Simulation summary

| Compound | Space group | Case | Theory | Remark | Overall reaction energy per atom removed [eV] |
|---|---|---|---|---|---|
| SnF4(s) | I4/mmm | etch reaction SnF4(s) + 2 THF(g) → SnF4(THF)2(g) | RPBE//r²SCAN+rVV10 | only r2SCAN+rVV10 has a lab check's verdict | -0.48 |
| InF3(s) | R-3c | etch reaction InF3(s) + CH3SH(g) → InF2(SCH3)(g) + HF(g) | HSE06-D3(BJ)//r²SCAN+rVV10 | only r2SCAN+rVV10 has a lab check's verdict | 2.73 |
| fluorinated (110) face of rutile-phase SnO2 carrying 9.3 fluorine atoms per square nanometer | - | reaction Sn* + 4 F* + 3 SiBr4(g) → Sn vacancy + SnFBr3(g) + 3 SiFBr3(g) at a top Sn atom (originally bonded to 5 O and 1 F), 1.29 nm² cell | r²SCAN+rVV10 | this method missed its lab check on which materials etch; sensitive to the slab's thickness | 2.63 |
| fluorinated (-111) surface of monoclinic HfO2 with 18.3 F atoms per nm² | - | reaction Hf* + 4 F* + 2 SiBr4(g) → Hf vacancy + HfF2Br2(g) + 2 SiFBr3(g) at a top Hf atom (originally bonded to 6 F; already out on the surface, 6.3 Å from its lattice site), in a rebuilt form of the surface, 1.31 nm² cell | ωB97M-V//r²SCAN+rVV10 | r2SCAN+rVV10 missed its lab check on which materials etch; the surface has many rebuilt forms, and lower ones may exist; the surface is metastable, as it has a lower form | 1.89 |
| β-PbF2(111) slab | - | reaction Pb* + 2 F* + 2 SiI4(g) → Pb vacancy + PbI2(g) + 2 SiFI3(g) at a top Pb atom (originally bonded to 7 F), 1.35 nm² cell | HSE06-D3(BJ)//r²SCAN+rVV10 | r2SCAN+rVV10 missed its lab check on which materials etch; may include a rearrangement of the surface; the vacancy's form may be peculiar to r2SCAN+rVV10 | 0.77 |
| CdF2(s) | Fm-3m | etch reaction CdF2(s) + 2 H2(g) → CdH2(g) + 2 HF(g) | ωB97M-V//r²SCAN+rVV10 | only r2SCAN+rVV10 has a lab check's verdict | 3.48 |
| pristine rutile TiO2(110) | - | reaction Ti* + 4 Htfac(g) → Ti vacancy holding 4 H + Ti(tfac)4(g) (tfac = trifluoroacetylacetonate) at a top Ti atom (originally bonded to 5 O), 1.15 nm² cell | ωB97M-V//r²SCAN+rVV10 | r2SCAN+rVV10 missed its lab check on which materials etch; sensitive to the slab's thickness | -1.53 |
| amorphous ZrF4 | - | reaction Zr* + 4 F* + 2 SiH4(g) → Zr vacancy + ZrH2F2(g) + 2 SiH3F(g) at a top Zr atom (originally bonded to 6 F), 1.39 nm² cell | HSE06-D3(BJ)//r²SCAN+rVV10 | r2SCAN+rVV10 missed its lab check on which materials etch; one site of one small amorphous model | 4.99 |